Computed values

- Se adsorbed on free-standing single-layer 2H-WSe$_{2}$: rev-vdW-DF2 thermodynamically stable charge state with the Fermi level at mid-gap 0.00 e